First-principles data

## the aqueous cleavage of the In-O bond of In(OH)2(H2O)-OIn(OH)2(H2O) (a cluster model of In2O3) by NH2OH (by its O), 3 further explicit waters, etchant at 1 mol/L, a path on which the metal first binds the new group
ωB97M-V/C-PCM//B3LYP-D4 results
remark: this method missed its lab check; includes the metal's uptake of water; the metal may hold too few waters; forms with a further bridge, which can be much lower, were left out
ΔG(separated reactants → reactant complex) at 25 °C: -61.4 kJ/mol
first transition-state free energy referenced to the reactants at infinite separation (indium–nitrogen bond formation, 25 °C): -54.5 kJ/mol
free energy of intermediate 1 (bond not yet cleaved, new ligand other than water bound to the metal) at 25 °C with respect to the separated reactants: -93.3 kJ/mol
relative Gibbs free energy of transition state 2 vs. separated reactants, In–O bond forming and In–N bond breaking, at 25 °C: -40.5 kJ/mol
ΔG(IM2) relative to isolated reactants (bond unbroken, new metal-bound group other than H₂O, T = 25 °C): -70.3 kJ/mol
ΔG(separated reactants → product complex) at 25 °C: -40.4 kJ/mol

## SiF3-OAl(OH)3⁻ Si-O bond cleaved by H3PO4 in water (cluster model of Al silicate), 3 additional explicit H₂O, etchant at 1 mol L⁻¹, associative reaction path
ωB97M-V/SMD//B3LYP-D4 results
remark: this method missed its lab check; includes the metal's uptake of water; the metal may hold too few waters; forms with a further bridge, which can be much lower, were left out
ΔG(separated reactants → reactant complex) at 25 °C: -10.4 kJ/mol
first transition-state free energy referenced to the reactants at infinite separation (silicon–oxygen bond formation, 25 °C): 9.6 kJ/mol
relative Gibbs energy of intermediate 1 (adduct, 25 °C, separated reactants = 0): -8.6 kJ/mol
relative Gibbs energy of the adduct INT2 (25 °C, separated reactants as zero): 12.0 kJ/mol
ΔG(isolated reactants → TS3) at 25 °C with the Si-O bond forming in TS3: 19.2 kJ/mol
Gibbs energy of the third reaction intermediate (adduct) minus the summed Gibbs energies of the individual reactants at 25 °C: -8.2 kJ/mol